First-principles data

GaInPSb (R3m), +3% [11-20] uniaxial strain by PBEsol → density of states within about 0.2 eV of the Fermi level 0.144 states/eV per atom, energy relative to the unstrained cell 3.664 meV/atom, uniaxial stress, positive in tension 1.567 GPa
GaInAs2 (Aem2), -1.5% [001] uniaxial strain by PBEsol → energy relative to the unstrained cell 0.956 meV/atom, uniaxial stress, positive in tension -0.771 GPa
hafnium oxide (P-3m1) by HSE06@PBE → computed band gap 6.2 eV; vs experimental value: HfO2 (phase not stated): band gap = 5.6 eV
Ni6ErSi6 (P6/mmm) by PBE → volume 13 Å³/atom
Ni2Cu3Al3 (C2/m), +3% biaxial strain in the (010) plane, other dimensions held by PET-OMAD-S (machine-learned potential) → energy relative to the unstrained cell 16.60 meV/atom, mean in-plane stress, positive in tension 6.627 GPa
Tl6TeO6 (R-3) by HSE06@PBE → computed smallest direct gap 2.442 eV
TiZrSr2O6 (Amm2) by PBEsol → lattice constant a 7.941 Å, lattice constant b 5.730 Å, lattice constant c 5.791 Å, density 5.171 g/cm³, mean distance to the nearest neighbour 2.063 Å
Sc2InP3 (P-6m2) by r²SCAN → density 4.129 g/cm³, mean distance to the nearest neighbour 2.690 Å, lattice constant a 3.788 Å, lattice constant c 9.633 Å, mean distance from the In site to its 6 nearest neighbours 2.762 Å
FeMgCaH6 (F-43m) by r²SCAN → Poisson's ratio (Hill average) 0.220, longitudinal speed of sound in a polycrystal 7.042 km/s, transverse speed of sound in a polycrystal 4.222 km/s, elastic Debye temperature 686.8 K
titanium phosphide (P63/mmc) by AM05 (remark: doubtful: it includes the strain energy of another functional's geometry) → formation energy -1.1 eV/atom; vs experimental value: formation enthalpy = -283 kJ/mol (hexagonal, 298 K)
AlMgNaO3 (C2/c) by MACE-MPA-0 (machine-learned potential) (remark: without LO-TO splitting) → highest zone-center phonon frequency 869 cm-1
NiCoPd2 (P-6m2) by SCAN → density of states within about 0.2 eV of the Fermi level 0.869 states/eV per atom, mean Fermi velocity 3.758 10⁵ m/s, spin polarisation near the Fermi level -71.02 %, largest spin moment on one atom 2.155 μB